DFT results

[r²SCAN+D3(BJ)] CaSrGe (10-10) surface (space group P-62m), 20.8 Å thick film: surface formation energy = 0.85 J m⁻²
[HSE] RuTa2Sc (100) surface (space group Immm), 9.5 Å thick film: calculated band-gap energy = 0.00 eV
[GFN1-xTB (tight binding)] MgAg2I4 (space group I-42m): elastic stiffness constant C33 = 18.72 GPa, elastic stiffness constant C44 = 8.61 GPa, max. Γ phonon freq. (computed cell) = 259.4 cm^-1, Poisson's ratio (Voigt–Reuss–Hill average) = 0.286, longitudinal wave speed cL in a polycrystal = 2.042 km/s, speed of sound (shear waves, polycrystal) = 1.118 km/s
[GGA-PBEsol] ordered Ta0.875Nb0.125N (space group C2), C_N center (site 4 of 4), 1-in-24 replacement: calculated gap between the highest occupied and lowest unoccupied levels = 0.000 eV
[r²SCAN+D3(BJ)-ATM] InTi2N (space group P6_3/mmc), As_In center, 12.5% As doping: N(E) within ~0.4 eV of EF = 0.523 states/eV per atom
[r²SCAN+D3(BJ)] Ga3RhSc2 (space group P6_3/mmc), Cd_Ga center, 1-in-18 replacement: substitutional energy = 1.14 eV
[r²SCAN] Ba2CuZn7 (space group P-4m2) (remark: doubtful: the k-mesh, or the interpolation on it, may be too coarse): a-axis length = 4.462 Å, unit cell dimension c = 10.92 Å
[DFT-LDA] Au2Sb (space group P63/mmc), (0001) surface, 17.1 Å film: work function φ = 4.41 eV
[vdW-DF3-opt1] BaSF (100) surface (space group C2/m), 8.8 Å thick film: E_vac − E_CBM = 1.59 eV
[SevenNet-l3i5+D3(BJ) (machine-learned potential)] ordered Cd0.2Hg0.8Te (space group Imm2): lowest zone-center optical phonon frequency (negative if imaginary) = 10.23 cm^-1
[HSE] SC16 GaAs (space group Pa-3), vanadium substitutional on Ga, 1-in-16 replacement (remark: doubtful: it includes the strain energy of another functional's geometry): substitutional energy = -0.03 eV
[DFT-LDA] Al3Ga2Mg2 (100) surface (space group C2/m), 14.2 Å thick film: N(E) within ~0.2 eV of EF = 0.370 states/eV per atom
[PET-OMat-S (machine-learned potential)] NbTa2Se12I (space group P-42_1c): atomic volume = 29.4 Å³/atom
[TM] VTa2O6 (space group C2/m): largest single-site spin moment (m_max) = 2.592 μB
[r²SCAN] ordered In0.5Al0.5Bi (110) surface (space group I-42d), 7.0 Å thick film: nearest-neighbor distance averaged over all atoms = 2.791 Å, z_max − z_min of the slab's atomic positions = 5.352 Å, shortest interatomic distance = 2.736 Å
[r²SCAN] Al4NiCo3 (space group P4/mmm): N(E) within ~0.4 eV of EF = 0.363 states/eV per atom, spin polarization ratio near the Fermi energy = 24.67 %, largest single-site spin moment (m_max) = 0.641 μB
[r²SCAN] Pd2AuZn3 (space group P4/mmm): a-axis length = 2.950 Å, unit cell dimension c = 10.01 Å
[GGA-PBEsol] WUB4 (space group Cmmm): theoretical density = 12.56 g/cm3, nearest-neighbor distance averaged over all atoms = 1.983 Å, a-axis length = 7.313 Å, unit cell dimension b = 9.326 Å, unit cell dimension c = 3.605 Å, mean interatomic distance between tungsten and its 11 nearest neighbouring atoms = 2.395 Å
[MS-PBEl] Ag2CdSiTe4 (space group I-42m), (100) surface, 9.4 Å film: E_vac − E_CBM = 4.53 eV
[r²SCAN+rVV10] ordered Mn2Ga0.5Al2.5 (100) surface (space group C2/m), 17.7 Å thick film: total magnetic moment per atom = 1.23 μ_B/atom
[SevenNet-l3i5 (machine-learned potential)] Y2SrS3 (space group P-3m1): elastic stiffness constant C44 = 49.71 GPa, Poisson's ratio (Voigt–Reuss–Hill average) = 0.311, longitudinal wave speed cL in a polycrystal = 5.213 km/s, speed of sound (shear waves, polycrystal) = 2.728 km/s, elastic Debye temperature θD = 319.1 K
[HISS] TaZrSr2O6 (space group P-1), neutral Va_O center (site 3 of 3), 30-atom supercell: N(E) within ~0.4 eV of EF = 0.205 states/eV per atom
[DFT-LDA] fluorite-type PtAl2 (space group Fm-3m), Li substituting for Al, 1 in 16 (remark: doubtful: it includes the strain energy of another functional's geometry): substitutional energy = 0.88 eV
[MS0] Mg4As3 (space group I-43d), neutral Va_Mg center, 56-atom supercell: N(E) within ~0.4 eV of EF = 0.509 states/eV per atom